We ran harmonic transition-state theory on r²SCAN+rVV10//rev-vdW-DF2 on the loss of one H atom from adsorbed NH₃ to the Mo(110) surface, leaving NH₂* and H*, at a fluorine precoverage of 10.7 atoms per nm² (1.12 nm² cell) (remark: the same calculation in rev-vdW-DF2 missed its lab check on clean surfaces' barriers; the layer has a lower arrangement that the search missed; the barrier may be too high, as the path starts above the reactants' lowest state; any barrier to entering the layer is left out) and found that its log10 of the probability of reaction per impinging gas molecule at 300 °C, provided the layer does not block it is -0.4.